DFT results

According to r2SCAN meta-GGA, In3CrS6 [R3, no. 146] has an elastic stiffness constant C15 of 5.3 GPa.